compound  case  theory  remark  segregation energy from the same sort of site in bulk TiSi2 (negative if bound) at the most stable site [eV]
substitutional Sn (on Si) at the (011) twin interface in Strukturbericht C54 TiSi2  solute coverage 0.88 nm⁻², axes a < b < c  PBEsol  not checked against measurements  -0.12